Calculated properties

Calculations on HfN$_{2}$Ti [Pmmn] ((001) in-plane biaxial strain of -0.75%) with PET-OMAD-S (machine-learned potential) yield a strain energy of 1.998 meV/atom and an average in-plane stress (tensile positive) of -4.105 GPa. With r²SCAN, we obtain for Ga$_{2}$Pd$_{2}$Sm [I4/mmm] ([100] axis strained uniaxially by -0.8%) (remark: doubtful: the cells may be in different spin or electronic states, so their differences needn't come from the stated change) a density of states within about 0.2 eV of the Fermi energy of 1.081 states/eV per atom, an electron spin polarization in an energy window around E$_{F}$ of 46.55 % and a largest local spin magnetic moment μ$_{spin}$ of 5.356 Bohr magnetons. With SCAN, we obtain for an atomically thin sheet of gold(I) chloride (biaxial in-plane strain ε = -0.5%) (remark: doubtful: the differences between the cells may be largely numerical noise or rounding) a CBM effective mass of 3.00 m0. With PET-OMat-S (machine-learned potential), we obtain for Co$_{3}$CrSi$_{4}$ [R3] (remark: without LO-TO splitting) an ω$_{max}$(Γ) of 450 1/cm. With r²SCAN, we obtain for CCrSiTi [R3m] a ΔH$_{f}$ of -0.33 eV atom⁻¹. With GGA-PBE, we obtain for Ge$_{2}$O$_{6}$SiZr [P4/mmm] a CBM effective mass of 0.23 m0. With GGA-PBEsol, we obtain for antifluorite Rb2Te [Fm-3m] a frequency of the lowest Γ-point optical mode (negative values denote imaginary frequencies) of 71.76 1/cm, an average electronic part of the relative permittivity of 3.517, an orientationally averaged refractive index in the long-wavelength limit of 1.875 and a n$_{e}$ − n$_{o}$ of 0.000. Calculations on GaInN$_{2}$ [P3m1] ((10$\bar{1}$0) in-plane biaxial strain of +2%) with optB88-vdW yield an average volume per atom of 14.4 Å³/atom.